First-principles data

With r2SCAN meta-GGA, we obtain for P as a dilute alloying solute in SnGe₂ [Imm2, no. 44] an E_sol(P) of 0.36 eV, an enthalpy of solution of P at saturation of 0.47 eV, a change in supercell volume due to one P atom of 2.0 Å3 and a ΔH_sol(saturation) − ΔH_sol(elemental reference) of 0.11 eV.

With r2SCAN meta-GGA, we obtain for P as a dilute alloying solute in Cs₃Ge₈Si₁₅ [Pm-3n, no. 223] an E_sol(P) of 0.24 eV, an enthalpy of solution of P at saturation of 1.10 eV, a change in supercell volume due to one P atom of 6.3 Å3 and a ΔH_sol(saturation) − ΔH_sol(elemental reference) of 0.86 eV.

With r2SCAN meta-GGA, we obtain for P as a dilute alloying solute in PdGe₂ [Cmce, no. 64] an E_sol(P) of 0.33 eV, an enthalpy of solution of P at saturation of 0.66 eV, a change in supercell volume due to one P atom of -1.7 Å3 and a ΔH_sol(saturation) − ΔH_sol(elemental reference) of 0.33 eV.

Calculations on P as a dilute alloying solute in ZrSi2-type titanium digermanide with r2SCAN meta-GGA yield an E_sol(P) of -0.11 eV, an enthalpy of solution of P at saturation of 1.20 eV, a change in supercell volume due to one P atom of -1.7 Å3 and a ΔH_sol(saturation) − ΔH_sol(elemental reference) of 1.31 eV.

Calculations on P as a dilute alloying solute in platinum digermanide [Cmce, no. 64] with r2SCAN meta-GGA yield an E_sol(P) of 0.22 eV, an enthalpy of solution of P at saturation of 0.90 eV, a change in supercell volume due to one P atom of -2.6 Å3 and a ΔH_sol(saturation) − ΔH_sol(elemental reference) of 0.68 eV.

Calculations on P as a dilute alloying solute in strontium digermanide [P-3m1, no. 164] with r2SCAN meta-GGA yield an E_sol(P) of 0.08 eV, an enthalpy of solution of P at saturation of 1.24 eV, a change in supercell volume due to one P atom of -1.6 Å3 and a ΔH_sol(saturation) − ΔH_sol(elemental reference) of 1.15 eV.